Computed values

α-Al2O3 (R-3c), Ga on Al's site next to La on Al's site, charge -1, spin 1/2, about C1 symmetry, nucleus: Al with 6 O at 1.84 to 1.98 Å, 3.67 Å from the atom with the most spin by DFT-HSE06 (remark: this charge is never the stable one; the sign means little, as η is near 1) => ²⁷Al C_Q -2.82 MHz, asymmetry parameter η 0.97
wurtzite AlN (P63mc), Ti on Al's site, charge -1, spin 1, about C3v symmetry, nucleus: Al with 4 N at 1.89 to 1.93 Å, 4.73 Å from the atom with the most spin by PBEsol on HSE06 geometries => ²⁷Al C_Q 2.55 MHz, Voronoi atomic spin population ρ 0.003 electrons
diamond-cubic germanium, (S_Ge–Al_Ge) defect complex, at the measured lattice, charge 0, spin 1/2, about C3v symmetry, nucleus: Al with 1 S at 2.41 Å and 3 Ge at 2.46 Å, part of the defect, 3.95 Å from the atom with the most spin by r2SCAN on HSE06 geometries (remark: the cell is far too small for this state; sensitive to the k-mesh) => ²⁷Al C_Q 12.2 MHz, Voronoi atomic spin population ρ 0.013 electrons
HfZrO4 (Pc), Al on Hf's site next to N on O's site, polar orthorhombic phase, Hf and Zr in alternate (001) planes, charge +1, spin 1/2, on the O site with 2 Hf and 1 Zr at a mean 2.11 Å, about C1 symmetry, nucleus: Al with 4 O at 1.81 to 2.00 Å and 1 N at 1.93 Å, part of the defect, 1.93 Å from the atom with the most spin by r2SCAN on HSE06 geometries => ²⁷Al C_Q -9.48 MHz, Voronoi atomic spin population ρ -0.006 electrons
hexagonal gallium mononitride, (Mn_Ga–Al_Ga) defect complex, charge -1, spin 5/2, about C1 symmetry, nucleus: Al with 4 N at 1.85 to 1.91 Å, part of the defect, 3.18 Å from the atom with the most spin by DFT-HSE06 => ²⁷Al C_Q -3.97 MHz, asymmetry parameter η 0.31, Voronoi atomic spin population ρ 0.010 electrons, net s-electron spin within the atom's projector augmented-wave sphere 0.001 electrons, p-orbital spin population in the atom's PAW sphere 0.002 electrons, d-orbital spin population in the atom's PAW sphere 0.002 electrons
rutile titanium(IV) oxide (P42/mnm, #136), (Mg_Ti–Al_Ti) defect complex, charge 0, spin 1/2, about C1 symmetry, nucleus: Al with 6 O at 1.77 to 2.04 Å, part of the defect, 2.04 Å from the atom with the most spin by r2SCAN on HSE06 geometries (remark: a lower, rearranged state exists) => ²⁷Al C_Q 5.59 MHz, Voronoi atomic spin population ρ -0.005 electrons